Formula; Symmetry; System; Functional; Result
magnesium cadmium selenide (Mg₂CdSe₃); Cc, monoclinic; carriers: holes; HSE06 with spin-orbit coupling where it matters, averaged at 300 K, over all directions; ⟨mh*⟩ (HSE06) 1.14 m0
CaZn2O3; Immm; -; DFT-HSE06; total magnetic moment per atom 0.0 μB/atom
rock salt BaSe; -; -; r²SCAN+rVV10; "G-modulus 24 GPa; elastic modulus (E) 59 GPa"
Ca1 Cr1 La1 O6 Ti1; Cm, monoclinic; -; r²SCAN, with HSE06's ε∞; static εr 32
Na2 O4 Si1 Zn1; Pc, monoclinic; -; HSE06, without spin-orbit coupling; computed band gap energy Eg of the photodiode material 5.11 eV
Li-Pd-Tl compound LiPdTl₄; I4/mcm, tetragonal; -; DFT-r2SCAN; total magnetic moment per atom 0.0 μB/atom
Se4 Si1 Zn2; I4̄2m, tetragonal; -; Boltzmann equation in r²SCAN+rVV10; "off-diagonal fraction κOD/κL at 300 K (BTE, r2SCAN) 1.00 %; κL anisotropy (max/min) at 300 K from the r²SCAN phonon BTE 1.53; smallest principal value of the lattice thermal conductivity tensor at 300 K from the Boltzmann transport equation with r²SCAN 6.54 W/m-K; mean relative spectral width of the phonon modes at 300 K from Boltzmann transport theory at the r²SCAN level 1.00 %; BTE-calculated mean phonon thermal conductivity κph at 300 K using the r²SCAN functional 7.69 W/m-K"
Ti-Au-In compound Ti₆AuIn; Pm3̄, cubic; gap: HSE06, wavelength: 365, period: 100, width: 30, height: 150; Meep, on PBEsol; "wire grid polarizer contrast ratio at 365 nm 24.8 dB; transmission of the wire grid at 365 nm 65 %"
C2 N1 Ti3; Immm, orthorhombic; (010) facet; DFT-r2SCAN; surface energy per unit area 1.6 J/m²
Zr5Al4; P63/mcm; -; DFT-r2SCAN; "hyperbolic window width ΔE 0.00 eV; chroma C* 5; color coordinate L* 77; CIE a* 1; b* component in CIE L*a*b* color space 5; minimum principal-axis plasma energy ħω_p,min 2.21 eV"
Ti-V-In compound Ti₂VIn; Cmcm, orthorhombic; -; DFT-r2SCAN; average volume per atom 18 Å3/atom
Cu2ZnSiTe3S; P1; -; r²SCAN+rVV10; average volume per atom 24 Å3/atom